{"compound": "freestanding anatase (I41/amd) TiO₂ (101) slab with 6 cation layers", "system": "2×1 cell, bare faces, 1 zinc in place of titanium and 1 oxygen vacancy per 39 Å² cell, dopants in the first cation layer from the surface", "method": "r2SCAN on r2SCAN+rVV10 geometries", "remark": "not checked against measurements", "solution energy (taking up wurtzite ZnO and giving off rutile TiO2) [eV per Zn]": 0.743, "change in vacuum-level offset upon doping (face nearer the dopants minus far face) [eV]": -0.16}
{"compound": "a free-standing (-111) film of 6 cation layers cut from monoclinic (P21/c) Hf0.5Zr0.5O2", "system": "Hf and Zr in alternate planes, bare, doped with 1 Zn for Hf and 1 O vacancy per 44 Å² cell, dopants in the middle layers", "method": "one-shot HSE06 on r2SCAN+rVV10 orbitals and geometries", "remark": "not checked against measurements", "solution energy, taking up wurtzite ZnO and giving off monoclinic HfO₂ [eV per Zn]": 2.048}